DFT results

| Formula | Space group | Theory | V/N [Å³/atom] |
|---|---|---|---|
| Mg3 S2 Se2 Te2 Zn3 | P1 | PBEsol | 24.9 |
| Pt5Cu | Cmmm | PBEsol | 14.5 |
| Zn2ScIn3O8 | R-3m | r²SCAN+D3(BJ)-ATM | 12.4 |
| C1 Ga1 V2 | R-3m | PET-OMat-S (machine-learned potential) | 12.2 |
| Be2 Hg1 Mg1 Se4 | I-4 | PET-OMat-S (machine-learned potential) | 22.3 |
| ZrPdTe4 | P-3m1 | OFR2 | 27.4 |
| CsLiZnTe2 | P3m1 | SevenNet-l3i5 (machine-learned potential) | 33.5 |
| Bi2 Cs1 Mg4 Sb1 | P4/mmm | r2SCAN | 33.2 |
| In4 Rb1 | I4/mmm | HSE06 | 31.3 |
| Au1 O2 Sc1 | R-3m | PBEsol | 13.5 |
| Cl6 Mg1 Rb1 Sb1 | P312 | r2SCAN | 31.8 |
| WNi8 | I4/mmm | LDA | 10.6 |